Simulation summary

We ran r2SCAN+rVV10 on YTlRb₂Cl₆ (P2₁/c, no. 14) and found that its NN Y–Cl separation is 2.63 Å, its NN Tl–Cl separation is 3.09 Å and its NN Rb–Cl separation is 3.23 Å.

When MoCaBaF₇ (P2₁/c, no. 14) is calculated with r2SCAN+U, the NN Mo–F separation is 2.05 Å, the NN Ca–F separation is 2.21 Å and the NN Ba–F separation is 2.59 Å.